Computed values

- α-cristobalite SiO2(101) with 4.9 single silanols per nm², band of the antisymmetric C-H stretch of CH3 bonded to N (the lower in wavenumber of 2 such; 3 modes per cell) at the reacting site after the step Zn-O-H* + Hf(NMe2)4 → Zn-O-Hf(NMe2)3* + HNMe2 (earlier: ZnMe2 binds at O-H and loses Me as CH4, then H2O replaces the grafted group's Me with OH, releasing CH4), 1.6 nm² cell: r²SCAN+rVV10 (remark: such values missed their lab check in r2SCAN+rVV10; the product may have lower forms) harmonic wavenumber (intensity-weighted mean) 2978 cm-1, anharmonic wavenumber (Morse estimate) 2847 cm-1, harmonic wavenumber with D in place of H 2206 cm-1